Calculated properties

VWRhPt (Pmmm), Ni-for-Pt substitution (Ni_Pt), 1-in-8 replacement
functional: PBEsol
density of states within about 0.4 eV of the Fermi level: 0.659 states/eV per atom

ScPd2Ga (P6_3/mmc)
functional: r²SCAN+SOC
computed band gap: 0.00 eV

alpha-stannous fluoride, Ge-for-Sn substitution (Ge_Sn) (3-fold site), 6.25% Ge doping
functional: HSE06
computed widest gap near the Fermi level: 4.125 eV
computed gap between filled and empty levels: 4.125 eV

Mg2PbSnSe4 (Pmm2), neutral Se monovacancy (V_Se) (site 1 of 4), 32-atom supercell, referenced to the pure elements
functional: SOGGA11
formation energy: 2.67 eV